According to r2SCAN+rVV10, the reaction Ga(C2H5)3(g) → Ga(C2H5)2* + C2H5* (dissociative adsorption; Ga(C2H5)2 goes to the P atom and C2H5 to the In atom) at two bonded surface atoms (bare In and bare P) on clean cation-polar (A) InP(111)-2×2 surface (1.80 nm² cell) has a ZPE correction to the activation barrier, relative to the adsorbed state of 0.02 eV, a ZPE correction to the transition state energy, referenced to the separated reactants of 0.01 eV, a ZPE(adsorbed state before reaction) − ZPE(separated reactants) of -0.01 eV and a zero-point vibrational energy (ZPVE) correction to the reaction energy of the product relative to the separated reactants of 0.01 eV.

According to PBE0-D3(BJ)//ωB97X-D3(BJ), the gas-phase dissociative ionization e⁻ + NiH(dmamp) → Ni(dmamp)⁺ + H + 2 e⁻ (dmamp: 1-dimethylamino-2-methyl-2-propoxo) (remark: not checked against measurements) has a thermochemical threshold at 0 K of 9.00 eV.

At the r²SCAN level, a Ge-for-Y substitution (GeY) in C-type Y2O3 (on the Y site with 6 O neighbours at a mean 2.28 Å, net spin 0 μB at charge +1 and 1 μB at charge 0) (remark: one charge is never the lowest (negative U)) shows a mass-weighted atomic displacement between the relaxed +1 and 0 charge states of 4.58 amu^½ Å and a ΔR_max between charge states +1 and 0 of 0.83 Å.

According to DD-PBE0 on HSE06 geometries, substitutional vanadium in Ge (at the measured lattice, charge -1, spin 1, about Td symmetry) has a total spin population on the Ge atoms of -0.14 electrons and a total spin population on the V atoms of 2.14 electrons.

At the HSE06 on r2SCAN geometries level, Si3Ge (space group P-4m2) with 12.5% of the Ge atoms replaced by Tl (1.5×10²¹ cm⁻³) (ordered alloy, periodic array of neutral dopants, at the undoped r2SCAN lattice, no spin-orbit coupling) (remark: this method missed its lab check) shows a rigid-band c-axis hole optical mass of the dopant-free host at the same carrier concentration of 0.374 m_e and a m_opt,⊥c of the pristine host under rigid-band hole doping to the same carrier concentration of 0.375 m_e.

According to RPBE on r2SCAN geometries, a Mg-for-Al substitution (MgAl) in cubic ScAl [Pm-3m] (rich limits set by the pure elements or spontaneous vacancies, ignoring other compounds) (remark: not checked against measurements) has a Mg impurity formation energy in the Sc-rich limit, referenced to bulk Mg of -0.36 eV and a Mg impurity formation energy in the Al-rich limit, referenced to bulk Mg of 0.51 eV.

At the DD-PBE0 on HSE06 geometries level, a Se–H defect pair (Se_As–H_i) in GaAs (charge +1, spin 1/2, about C3v symmetry, nucleus: As with 4 Ga at 2.44 to 2.45 Å, 8.56 Å from the atom with the most spin, mean of 3 alike) (remark: this charge is never the stable one; the isotropic part lacks core polarization) shows a Fermi contact hyperfine constant of ⁷⁵As of 20.6 MHz and an axial hyperfine interaction parameter b for ⁷⁵As (where A∥ = a + 2b) of 4.30 MHz.

At the RPBE level, an Y adatom on W(110) (remark: the same calculation in r2SCAN+rVV10 missed its lab check on barriers) shows a lowest hopping diffusion barrier of 0.286 eV.

At the PBE0-D3(BJ)//ωB97X-D3(BJ) level, vapor-phase GeH2 insertion into a bond of Al(CH3)2Cl producing Al(GeH2CH3)(CH3)Cl shows a Δ_rH(298 K) of -177.1 kJ/mol.

At the HSE06 level, interstitial oxygen in amorphous indium gallium zinc oxide (In:Ga:Zn = 3:1:1) (at a site where it rests at charge 0 as a peroxide ion, with O bonded to In at 2.23 Å, In at 2.26 Å, and O bonded to In at 2.08 Å, Ga at 2.14 Å) (remark: a learned potential made the glass; not checked against measurements, and a related check on crystals missed; one site in one model; includes a lasting rearrangement of the glass) shows an E(0/2−) - E_VBM of 1.95 eV.

At the PBEsol level, the band of the O-H stretch of hydrogen-bonded OH bonded to Si (one mode per cell) at the reacting site before the step Y-O-H* + HfCl4 → Y-O-HfCl3* + HCl (earlier: YCp3 binds at O-H and loses Cp as CpH, then H2O replaces the grafted group's Cp with OH, releasing CpH (twice)) on SiO2(101) (α-cristobalite, 4.9 single silanols/nm²) (1.6 nm² cell) (remark: not checked against measurements; one OH had gained or lost an atom beforehand, which the equation doesn't show) shows an I_IR per cell (E ⊥ surface) of 280 km/mol.

According to LDA, vacancy-compensated Ho-doped Pca2₁ HfO2, Ho on 6.25% of cation sites and vacancies on 1.56% of O sites (stress-free, one quasi-random Hf30Ho2O63 cell, uniform polarization reversal with oxygen crossing the cation planes, through Pbcm) (remark: the same calculation in r2SCAN+rVV10 missed its lab check; real films switch at far lower fields) has an intrinsic coercive field for forward switching, from the steepest slope of the energy path of 19.6 MV/cm and an intrinsic switching field from the maximum slope of the energy path, backward of 18.7 MV/cm.

According to r²SCAN, a Si dangling bond (backed by three O) with B in place of the Si near the interface of SiO2 on Si0.75Ge0.25(001) strained to Si (3.6 Å into the amorphous SiO2 from interface 2) (remark: one site in one model; not checked against measurements) has a passivation reaction energy (negative if exothermic) exchanging atoms with α-rhombohedral B and Si (Fermi level at mid-gap of Si0.75Ge0.25) of -0.96 eV.

According to r²SCAN, an O atom (bonded to 2 In and 1 Zn; 3.45 Å from the defect) at an O vacancy with one H 4.0 Å away (charge -1; as H on metal; the missing O was bonded to 2 In and 2 Zn; the metals nearest to the vacant site are In at 1.3 Å, In at 1.7 Å, In at 2.8 Å, Zn at 3.8 Å and Ga at 3.8 Å) in a-InGaZnO (In:Ga:Zn = 3:1:2) (remark: such values missed their lab check; a learned potential made the glass; metals trap two of the electrons, and in HSE06 such forms are almost never as stable as charge +1) has a ¹⁷O quadrupolar coupling constant C_Q of 2.79 MHz and a η_Q of 0.51.

At the harmonic transition-state theory on r2SCAN+rVV10//rev-vdW-DF2 level, H2* → 2 H* on silicon-terminated tetragonal WSi2(112) precovered with 12.1 oxygen atoms per square nanometre (1.24 nm² cell) (remark: the same calculation in rev-vdW-DF2 missed its lab check on clean surfaces' barriers; the barrier may be too high, as the path starts above the reactants' lowest state; the surface itself rearranges; the layer rearranges into a higher form than its reference, and a lower one may exist; may include a further rebuilding of the surface) shows a log10 of the reactive sticking probability at 300 °C, assuming no blocking by the layer of -7.5.

At the r2SCAN+rVV10 level, adsorption structure of CF on unterminated cubic TaN(100), distorted (coverage 0.65 per nm², intact) (remark: distant slab atoms move, so it may depend on the cell's size; the thin slab distorts; the surface is metastable, as it has a lower form; at best metastable, as a reacted form is lower in r2SCAN+rVV10) shows an E_def,surf of 0.54 eV, a ΔE_def of the adsorbate of 0.27 eV, an interaction energy of adsorbate and substrate frozen in their adsorbed geometries of -4.84 eV, an E_c^nl contribution to E_ads of -0.18 eV, an adsorption ΔZPE of 0.10 eV and a highest harmonic wavenumber of the adsorbate of 992 cm^-1.

At the transition-state theory on RPBE with PBEsol's prefactor level, an isolated Sn adatom at the B-type step (triangular microfacet) on Ti(0001) (remark: the same calculation in r2SCAN+rVV10 missed its lab check on barriers; the adatom is metastable, as it's lower once it enters or rearranges the surface; only a scale, as the barrier is under 3 kT) shows a terrace site-to-site jump frequency per path at 250 °C of 1.7e+11 s⁻¹ and a terrace site-to-site jump frequency per path at 400 °C of 2.9e+11 s⁻¹.

According to RPBE//rev-vdW-DF2, the reaction Rh(Me-amd)(CO)2* → Rh(CH3NC(CH3)NCH2)(CO)2* + H* on Rh(111) precovered with 10.2 Si per nm² (1.57 nm² cell, Me-amd: N,N'-dimethylacetamidinate) (remark: it binds differently on the clean surface) has a change in transition-state energy from the clean surface, with both energies relative to the gas of 0.34 eV.

According to CCSD(T)//ωB97X-D3(BJ), the gas-phase oxygen transfer CoCl2 + N2O → CoOCl2 + N2 (remark: the same calculation in ωB97M-V missed its lab check on transition metals' reaction enthalpies; a large T1 diagnostic) has a Δ_rH(298 K) of -34.3 kJ/mol.

According to PBEsol on rescaled r2SCAN geometries, an interstitial C atom (C_i) in trigonal V2N [P-31m] (most stable site, C taken from diamond) (remark: not checked against measurements; the lowest interstitial has a host atom off its site, which may take a high barrier to reach; in the undisturbed crystal it would dissolve less, bind to vacancies more strongly and perhaps move faster) has a heat of solution without zero-point correction of -0.09 eV.

According to LAK ΔSCF on r2SCAN geometries, an N atom (bonded to 4 Ta at 2.06 to 2.38 Å and 1 La at 2.48 Å; bonded to the added La; in the electrode's outer plane) at La on Ta's site (0.8 Å outside the electrode's outer plane) in a stack of metal-insulator-metal stack (amorphous Al2O3, TaN(001) electrodes, O excess of 4.8 atoms/nm²) (remark: atoms' shifts narrowly missed their lab check; one small model of the interface; the stack has a lower, rebuilt form; includes a wider rearrangement of the stack; atoms move off their sites) has an E_B(N 1s, with defect) − E_B(N 1s, same atom without defect) of -0.61 eV.

According to rev-vdW-DF2, an ordered monolayer of the alkyne C6H10 (R-C≡CH → RCC* + ½ H2, R = butyl) on bare Pt(111) (3.75 molecules per nm², 1 per cell) (remark: this kind of calculation missed its lab check; such changes were mostly too negative) has a Φ_coated − Φ_uncoated of -2.33 eV.

According to r²SCAN, (011) cleavage of orthorhombic TiSi [Pnma] (FeB-type structure, axes b < c < a, cut between atomic planes 0.62 Å apart, with Si outermost on both sides) (remark: r2SCAN probably overstates the clean faces' magnetism) has a rigid decohesion energy at an opening of 0.15 Å of 0.123 J m⁻², a rigid decohesion energy at an opening of 0.3 Å of 0.433 J m⁻², a rigid decohesion energy at an opening of 0.45 Å of 0.860 J m⁻², a rigid decohesion energy at an opening of 0.6 Å of 1.344 J m⁻², a rigid decohesion energy at an opening of 0.65 Å of 1.511 J m⁻² and a rigid decohesion energy at an opening of 0.8 Å of 2.005 J m⁻².

According to PBEsol on HSE06 geometries, an As–As defect pair (AsN–AsN) in GaN (charge +1, spin 1/2, about Cs symmetry, nucleus: Ga with 3 N at 1.92 Å and 1 As at 2.34 Å, 2.34 Å from the atom with the most spin, mean of 2 alike) (remark: the isotropic part lacks core polarization) has an A_iso(⁶⁹Ga) of 115 MHz and a b(⁶⁹Ga) (axial hf term, A∥ = a + 2b) of 24.5 MHz.

At the PBEsol on HSE06 geometries level, a Ge–N defect pair (Ge_Al–N_i) in AlN (charge +1, spin 1/2, about Cs symmetry, nucleus: N with 1 N at 1.34 Å and 3 Al at 1.85 to 2.22 Å, part of the defect, 1.34 Å from the atom with the most spin) shows a ¹⁴N isotropic hyperfine coupling constant of 2.56 MHz, a ¹⁴N anisotropic hyperfine constant b (A∥ = a + 2b) of 15.3 MHz, a ¹⁴N nuclear quadrupole coupling constant of -4.48 MHz and a net spin within the atom's Voronoi cell of 0.259 electrons.

At the HISS level, an O vacancy near the interface of amorphous Al2O3 on ZnO(11-20) (4.2 Å into the amorphous Al2O3 from interface 2, at a site bonded to 3 Al) (remark: one site in one model; one charge is only metastable; not converged with the cell's size; a lower structure may be missing; the same calculation in HSE06 missed its lab check) shows an energy of the +2/+1 transition level relative to the valence-band edge of ZnO of 6.12 eV and an energy of the +2/0 transition level relative to the valence-band edge of ZnO of 4.70 eV.

According to LAK, substitutional Mg_Hf in the TiN(001)-electrode/a-HfO2/TiN(001)-electrode stack (2.4 Å from the electrode's outer plane at interface 1, at a site bonded to 1 N + 5 O, 8.6×10¹³ per cm²) (remark: one site in one model; only its sign was checked against measurements) has a ΔΦ_e, positive for increasing effective work function of 0.28 eV.

At the r²SCAN level, a Ga atom (bonded to 4 O; 3.92 Å from the defect) at interstitial H (charge -1; as H on metal; nearest metals Ga at 1.5 Å, Ga at 2.6 Å, Ga at 2.6 Å, Ga at 2.7 Å and Ga at 3.4 Å) in amorphous form of Ga2O3 (remark: such values missed their lab check; a learned potential made the glass; usually not the lowest form at this charge) shows a NQCC C_Q for Ga-71 of -13.3 MHz and a η_Q of 0.36.

At the RPBE ΔSCF on r2SCAN+rVV10 geometries level, a C atom (bonded to H, 2 C and Ru; one of 4 alike) of intact adsorbed Ru(EtCp)2 on bare (010) surface of NiSi (space group Pnma, b < a and b < c) (coverage 0.44 per nm²) (remark: not checked against measurements; the thin slab distorts; the surface is metastable, as it has a lower form; partly dissociated, with a bond stretched by over 18%) shows a core-level C 1s binding-energy shift (relative to C bonded to H, 2 C and Ru in gaseous Ru(EtCp)2, a mean over 4 such atoms, after adding the adsorbate-free surface's work function) of -0.51 eV.

According to r2SCAN+rVV10, the reaction HF(g) → HF(surface, split or whole) on (000-1) face of 4H-SiC with one H on each top C atom, after adsorbing 2.0 HF units per nm² (0.98 nm² cell) (remark: this method missed its lab check on metals; a rebuilt layer, which a real surface needn't reach; on the hexagonally stacked one of this polytype's two terraces) has a mean energy change of the reaction on going from zero to this coverage of -0.93 eV and a coverage-averaged reaction energy, 1.0 nm⁻² → this coverage of -0.91 eV.

At the transition-state theory on r2SCAN+rVV10 with PBEsol's prefactor level, an isolated Pd adatom at the B-type step (triangular microfacet) on Hf(0001) (remark: this method missed its lab check on barriers; the slab's magnetism may be an artefact) shows a hop frequency per pathway for crossing the descending step at 25 °C of 3.3e-12 s⁻¹, a hop frequency per pathway for crossing the descending step at 100 °C of 2.1e-07 s⁻¹, a hop frequency per pathway for crossing the descending step at 250 °C of 0.062 s⁻¹ and a hop frequency per pathway for crossing the descending step at 400 °C of 67 s⁻¹.

At the r²SCAN level, F at the Σ3 (112)[1-10] symmetric tilt grain boundary in fcc Cu (1.6 solute atoms per nm²) (remark: this method missed its lab check) shows an E_seg at the most stable site (reference: most stable site in bulk Cu, negative = bound) of -0.47 eV.